Computed values

Compound, Case, Functional, Remark, Result
O at an interstitial site in amorphous InGaZnO4 formed by cooling at 270 K/ps, "at a site where it rests at charge 0 as a peroxide ion, with O bonded to Zn at 2.00 Å, In at 2.09 Å, and O bonded to In at 2.12 Å, Zn at 2.27 Å, Zn at 2.32 Å", DD-PBE0, "a learned potential made the glass; not checked against measurements, and a related check on crystals missed; a single hole may be bound too weakly; one site in one model; includes a lasting rearrangement of the glass", effective two-electron correlation energy (U_eff) 0.42 eV
Si dangling bond with two C back-bonds and one N back-bond near the nitridated SiO2/4H-SiC(11-20) interface, 0.7 Å into the 4H-SiC from interface 2, r²SCAN, one site in one model; the same calculation in HSE06 failed its lab check, "effective electron correlation energy, U_eff, of the defect in charge state 0 1.44 eV"